We ran LDA on Cu6GaSb (space group Pmm2) (at 15 GPa) and found that its DOS within ~0.2 eV of EF is 0.250 states/eV per atom.
We ran vdW-DF-C09 on BaBi (space group P6₃/mmc) and found that its compression modulus is 32 GPa.